DFT results

Formula & Case & Functional & Remark & O 1s XPS binding energy shift (initial-state approximation) referenced to the mean of all O sites in the defect-free film [eV] & Initial-state O 1s core-level shift (CLS) from the same atom's binding energy in the pristine structure [eV] \\
\hline
amorphous indium gallium zinc oxide with an atomic ratio of In:Ga:Zn = 4:1:1 & O atom (bonded to 2 In and 2 Zn; 3.82 Å from the defect) at two interstitial H from a split H2 (charge 0; as one H on metal and a hydroxyl; the metals nearest to either H are In at 1.8 Å, In at 2.6 Å, In at 2.6 Å, In at 2.6 Å and In at 2.7 Å) & r2SCAN & not checked against measurements; a learned potential made the glass; with the core hole its sign may differ & 0.02 & -0.03 \\
amorphous GaZnO_x (Ga/Zn = 2/1) & O atom (bonded to 2 Ga and 1 Zn; 3.45 Å from the defect) at interstitial H (charge +1; as a hydroxyl; nearest metals Ga at 2.3 Å, Ga at 2.4 Å, Ga at 2.6 Å, Zn at 2.6 Å and Zn at 3.0 Å) & r2SCAN & not checked against measurements; a learned potential made the glass; without the cell's charged background, about 0.2 eV higher per unit of positive charge; with the core hole its sign may differ & 0.29 & 0.12 \\
amorphous indium gallium zinc oxide with an atomic ratio of In:Ga:Zn = 3:2:1 & O atom (bonded to 3 In and 1 Ga; 2.84 Å from the defect) at interstitial H (charge -1; as a hydroxyl; nearest metals Ga at 2.4 Å, In at 2.5 Å, In at 2.8 Å, In at 3.0 Å and In at 3.6 Å) & r2SCAN & not checked against measurements; a learned potential made the glass; it may ionize in a larger cell; metals trap two of the electrons, and in HSE06 such forms are almost never as stable as charge +1; without the cell's charged background, about 0.2 eV higher per unit of positive charge; with the core hole its sign may differ & -0.08 & -0.12 \\
reduced-density amorphous InGaZnO₄ (ρ = 5.53 g cm⁻³) & O atom (bonded to 2 In and 1 Zn; 3.16 Å from the defect) at an O vacancy holding two H (charge 0; as two H on metals; the missing O was bonded to 3 In and 1 Ga; nearest metals Ga at 1.9 Å, In at 2.3 Å, In at 2.4 Å, In at 2.8 Å and Zn at 3.3 Å) & r2SCAN & not checked against measurements; a learned potential made the glass; includes a lasting rearrangement of the glass; with the core hole its sign may differ & -0.17 & -0.17 \\